Computed values

## magnesium phosphide in P4₂/nmc
DFT-HSE06 results
calculated electronic band gap: 2.11 eV
observed: Mg3P2 (Ia-3): band gap = 1.6 eV (approximate value)

## Cs2Ag2GeS4 in Fddd
DFT-HSE06 results
calculated electronic band gap: 3.08 eV

## Ba₂InZrS₅ in Cmc2₁
DFT-HSE06 results
calculated electronic band gap: 0.14 eV

## Sb₂Se in P3̄m1
DFT-HSE06 results
calculated electronic band gap: 0.00 eV

## Ba₃Ge₂As₄ in C2/c
DFT-HSE06 results
calculated electronic band gap: 0.34 eV

## C32H20N4 in P-1
r2SCAN+rVV10 results
calculated electronic band gap: 1.78 eV

## NaCeS₂ in R3̄m
DFT-HSE06 results
calculated electronic band gap: 2.91 eV

## PtCu₅Au₂ in I4/mmm
DFT-r2SCAN results
calculated electronic band gap: 0.00 eV